compound & symmetry & case & functional & remark & result & lab value \\
\hline
BaPb$_{3}$ & No. 166 & -1.5% isotropic strain within the (0001) plane & GGA-PBEsol & - & density of states within about 0.4 eV of the Fermi level 0.494 states/eV per atom; mean in-plane stress, positive in tension -1.083 GPa & - \\
TiNbGe$_{2}$ & No. 65 & at 7.5 gigapascals & MACE-MPA-0 (machine-learned potential) & - & volume 16 Å³ per atom & - \\
NaScTe$_{2}$ & No. 140 & - & GGA-PBEsol & - & formation energy -1.0 eV per atom & - \\
hexagonal Mg$_{2}$Ni & No. 180 & - & DFT-LDA & - & density of states within about 0.4 eV of the Fermi level 0.498 states/eV per atom & - \\
Pd$_{2}$SnGe & No. 31 & uniaxial [100] strain of -2% & PET-OMat-S (machine-learned potential) & - & volume 18 Å³ per atom & - \\
TiSSe & - & 2D sheet & RPBE & - & work function 5.3 eV & - \\
Ga$_{5}$P$_{2}$As$_{2}$Sb & No. 8 & +2% isotropic strain within the (001) plane & GLLB-SC & - & computed smallest direct gap 0.960 eV & - \\
Hf$_{2}$Ti$_{2}$AlN$_{3}$ & No. 164 & +1.5% isotropic strain within the (0001) plane & PET-MAD-S 1.6 (machine-learned potential) & - & volume 13 Å³ per atom & - \\
iron monosulfide & No. 186 & - & GGA-PBE & doubtful & formation energy -0.2 eV per atom & FeS (α, P-62c): formation enthalpy = -95.12 kJ/mol \\
SiAsCl & Ima2 & at 1.5 GPa & HSE06@PBE & - & computed smallest direct gap 1.546 eV & - \\
KCNSe & No. 57 & - & PET-OMAD-S (machine-learned potential) & - & volume 22 Å³ per atom & - \\
chalcopyrite lithium gallium ditelluride & - & - & r²SCAN & - & computed smallest direct gap 2.184 eV & band gap = 2.31 eV (chalcopyrite) \\
Bi3Sb3SeS2Te6 & - & sheet & GGA-PBEsol & doubtful & electron affinity 4.2 eV & - \\
lutetium nickel borocarbide & No. 139 & - & r2SCAN+rVV10 & - & density of states within about 0.2 eV of the Fermi level 0.465 states/eV per atom & - \\
CrMoN$_{2}$ & No. 164 & at 2 gigapascals & r²SCAN & doubtful & volume 9 Å³ per atom & - \\
vanadyl molybdate & - & 2D sheet & HSE03 & doubtful & net magnetic moment 0.1 μB per atom & - \\
AgCuAl2Se4 & I-4 & - & MACE-MPA-0+D3(BJ) (machine-learned potential) & - & bulk modulus 65 GPa & - \\
L12 Fe3Ni & Pm-3m & -1.2% biaxial strain in the (111) plane & GGA-PBEsol & - & lattice constant a 3.460 Å; density 9.073 g/cm³; mean distance to the nearest neighbour 2.434 Å; shortest distance from Fe to its first shell of neighbours 2.434 Å; longest distance from Fe to its first shell of neighbours 2.459 Å; strain normal to the (111) plane 0.356 % & - \\
CoCu$_{3}$ & No. 166 & - & GGA-PBEsol & - & net magnetic moment 0.4 μB per atom & - \\
Al$_{4}$P$_{3}$As & No. 121 & - & DFT-LDA & - & hole mass (harmonic mean over directions) 0.307 m_e; shear modulus (Hill average) 47.64 GPa; Young's modulus (Hill average) 120.4 GPa; elastic constant C11 128.2 GPa; elastic constant C12 63.38 GPa & - \\
aluminum orthotantalate & No. 115 & - & HSEsol & - & computed smallest direct gap 4.479 eV & - \\
LiSr$_{3}$IrO$_{6}$ & No. 167 & +0.5% isotropic strain within the (0001) plane & GGA-PBE & - & computed band gap 0.0 eV & - \\
ZrSSe & No. 11 & - & PBE+D3(BJ) & - & volume 23 Å³ per atom & - \\
rutile-type tungsten(IV) oxide & - & - & GGA-PBE & doubtful: it includes the strain energy of another functional's geometry & formation energy -1.8 eV per atom & WO2 (P21/c): formation enthalpy = -589.9 kJ/mol (298 K) \\
yttrium monoaluminate & No. 74 & - & PW91 & doubtful: it includes the strain energy of another functional's geometry & energy relative to the R-3c structure -2.55 meV/atom & - \\
NbMoIr$_{6}$ & No. 187 & - & SevenNet-0 (machine-learned potential) & - & lowest optical phonon at the zone centre (negative if imaginary) 60.49 cm⁻¹ & - \\
Li4CaMgSn2 & R-3m & - & GGA-PBE & - & density 3.436 g/cm³; mean distance to the nearest neighbour 2.867 Å; lattice constant a 4.808 Å; lattice constant c 23.86 Å; mean distance from the Mg site to its 8 nearest neighbours 2.888 Å & - \\
SnGe$_{2}$Si & No. 8 & uniaxial [100] strain of +3% & GGA-PBE & - & lattice constant a 14.25 Å; lattice constant b 4.171 Å; lattice constant c 7.206 Å; density 4.605 g/cm³; mean distance to the nearest neighbour 2.525 Å; shortest distance from Si to its first shell of neighbours 2.472 Å & - \\
Ga$_{2}$TeS & No. 166 & - & PET-OMat-S (machine-learned potential) & without LO-TO splitting & highest zone-center phonon frequency 142 cm⁻¹ & - \\
ScSbGe$_{2}$Te$_{2}$ & No. 99 & - & GGA-PBEsol & - & lattice constant a 3.914 Å; lattice constant c 9.066 Å; density 6.781 g/cm³; mean distance to the nearest neighbour 2.899 Å; shortest distance from Ge to its first shell of neighbours 2.768 Å; longest distance from Ge to its first shell of neighbours 2.942 Å & - \\
CuInF$_{4}$ & No. 12 & -2.4% isotropic strain within the (001) plane & GGA-PBEsol & - & lattice constant a 6.742 Å; lattice constant c 3.392 Å; density 5.176 g/cm³; mean distance to the nearest neighbour 2.063 Å; shortest distance from In to its first shell of neighbours 2.067 Å; longest distance from In to its first shell of neighbours 2.159 Å & - \\
Sn$_{2}$GeC & No. 8 & - & PET-MAD-S 1.6 (machine-learned potential) & - & lowest optical phonon at the zone centre (negative if imaginary) -216.6 cm⁻¹ & - \\